{"formula": "Li3Ti8N12", "sg": "No. 65", "xc": "r2SCAN meta-GGA", "ρ [g/cm^3]": 4.27, "formation energy ΔEcp relative to the most competing phases [meV per atom]": 102, "E_coh [eV atom⁻¹]": 5.86, "density of states at the Fermi level [per eV per atom]": 0.20}
{"formula": "L21 MnCo2As", "xc": "r2SCAN meta-GGA", "cell volume per atom [Å^3/atom]": 11.8}
{"formula": "MnAuTe4", "sg": "No. 14", "xc": "r2SCAN meta-GGA", "largest atom-resolved magnetic moment [μB]": 4.19, "magnetization [T]": 0.00, "absolute spin polarisation at the Fermi level [%]": 0.00, "energy of the lowest non-ferromagnetic order relative to the ferromagnetic state [meV per magnetic atom]": -20}
{"formula": "monoclinic Ga2S3", "sg": "No. 9", "xc": "DD-RSH-CAM with spin-orbit coupling", "theoretical DD-RSH-CAM direct–fundamental gap difference Eg,dir − Eg [eV]": 0.00}
{"formula": "Nb6AsS7", "sg": "No. 174", "xc": "r2SCAN meta-GGA", "ρ [g/cm^3]": 5.11, "formation energy ΔEcp relative to the most competing phases [meV per atom]": 30, "E_coh [eV atom⁻¹]": 5.65, "density of states at the Fermi level [per eV per atom]": 0.36}
{"formula": "Y3MoO7", "sg": "No. 20", "xc": "r2SCAN+U", "ρ [g/cm^3]": 5.48, "formation energy ΔEcp relative to the most competing phases [meV per atom]": 4}
{"formula": "Sc3Ta2TlB8Bi", "sg": "No. 156", "xc": "r2SCAN meta-GGA", "theoretical band gap Eg [eV]": 0.00}
{"formula": "La2Ni2Ga(1 1 0) surface", "sg": "No. 71", "case": "no spin", "xc": "r2SCAN meta-GGA", "surface energy γ [J m-2]": 0.91}
{"formula": "LiAc2CuO2Se2", "sg": "P-4m2", "xc": "r2SCAN meta-GGA", "cell volume per atom [Å^3/atom]": 19.8}
{"formula": "CoHPO3·H2O", "sg": "No. 29", "xc": "r2SCAN+U+rVV10", "bulk modulus K [GPa]": 54}
{"formula": "La4Si4O13(0 0 1) surface", "sg": "No. 2", "xc": "r2SCAN meta-GGA", "surface energy γ [J m-2]": 0.77}
{"formula": "PbZrO4", "sg": "No. 88", "case": "neutral O monovacancy", "xc": "r2SCAN meta-GGA", "net moment change per monovacancy (ΔM_vac) [μB]": 0.00}
{"formula": "Ba2Pt3Ag8Cd6(10-11) surface", "sg": "No. 166", "xc": "r2SCAN meta-GGA", "surface energy γ [J m-2]": 0.76}
{"formula": "Sr2CeZrO6", "sg": "No. 146", "xc": "r2SCAN meta-GGA", "modulus of rigidity [GPa]": 45, "modulus of elasticity [GPa]": 120}
{"formula": "Ni5Al6(1 0 0) surface", "sg": "No. 71", "case": "no spin", "xc": "r2SCAN meta-GGA", "surface energy γ [J m-2]": 1.80}
{"formula": "Sc2O2Te", "sg": "I4/mmm", "xc": "r2SCAN meta-GGA", "cell volume per atom [Å^3/atom]": 16.2}